According to LAK with a full core hole on r²SCAN geometries, an O atom (neighbours Ga at 1.84 Å (which has 4 O), Ga at 1.85 Å (4 O), Zn at 2.05 Å (5 O); 3.44 Å from the defect) at an O vacancy (charge 0; the missing O was bonded to 2 In and 1 Ga; nearest metals In at 1.5 Å, In at 2.0 Å, Ga at 2.9 Å, Ga at 3.2 Å and In at 3.2 Å) in low-density a-InGaZnO4 model with ρ = 5.53 g·cm⁻³ (spectrum broadened by 1 eV, photon energies calibrated using the experimental ZnO peak) (remark: such values missed their lab check; a learned potential made the glass) has an onset of the O K-edge absorption (where the cross-section reaches 0.25 Mb) of 532.16 eV, a centroid of the O K-edge absorption (over 528 to 548 eV) of 538.75 eV, a peak energy of the O K-edge absorption (1st of 4 peaks) of 534.8 eV, a peak energy of the O K-edge absorption (2nd of 4 peaks) of 537.1 eV, a peak energy of the O K-edge absorption (3rd of 4 peaks) of 540.3 eV and a peak energy of the O K-edge absorption (4th of 4 peaks) of 546.1 eV.